Calculated properties

| crystal | symmetry | functional | result |
|---|---|---|---|
| K4Nb20WO55 | P4/m | DFT-r2SCAN | density 3.78 g/cm³; energy above competing phases 70 meV/atom; cohesive energy 6.48 eV/atom |
| PbMo₂O₅(SeO₃)₂ | P1̄ | r2SCAN+rVV10 | shear modulus 24 GPa; Young's modulus 61 GPa |
| LiMgNi₂Al₃ | I4mm | DFT-r2SCAN | bulk modulus 64 GPa |
| (110)-oriented HfGaAlGe surface | I4̄m2 | DFT-r2SCAN | work function 4.17 eV |
| Na2ScInS4 | R-3m | r2SCAN+rVV10 | computed least direct gap 2.52 eV |
| Ti₂PbB₂ | P6̄m2 | DFT-PBEsol | volume 13.0 Å³/atom |
| CaOsSi₂ | Cmcm | DFT-r2SCAN | energy above competing phases 121 meV/atom; states at Fermi level 0.35 per eV per atom |
| TiO₂ | Pbcn | DFT-r2SCAN | static permittivity that screens a point charge 284.5 |